DFT results

compound	case	theory	remark	result
N$_{2}$ on AlN(0001) where each top Al atom carries either NH$_{2}$ (three in four) or NH$_{3}$ (one in four)	adsorbed as the whole molecule, 1.00 per square nanometre	r2SCAN+rVV10	the slab has an unscreened polarization field	nearest nonbonded approach of adsorbate N to surface H 2.89 Å; largest-magnitude change in N-N bond length on adsorption (signed) 0.001 Å
NH$_{3}$ on 4H-SiC(0001) terminated by one H atom per surface Si atom	adsorbed as the whole molecule, 1.02 per square nanometre	r2SCAN+rVV10	-	nearest nonbonded approach of adsorbate N to surface H 2.81 Å; largest Δr(N–H) upon adsorption 0.001 Å
NH3 adsorbed on Si(111), with one CH3 on each top Si atom	coverage 0.87 per nm², intact	r2SCAN+rVV10	-	nearest nonbonded approach of adsorbate N to surface H 2.73 Å; largest Δr(N–H) upon adsorption 0.001 Å
NH$_{2}$ adsorbed on diamond(100)-(2×1) with one H on each dimer atom	adsorbed as the whole molecule, 0.99 per square nanometre	r2SCAN+rVV10	-	nearest nonbonded approach of adsorbate N to surface H 2.13 Å; largest Δr(N–H) upon adsorption 0.001 Å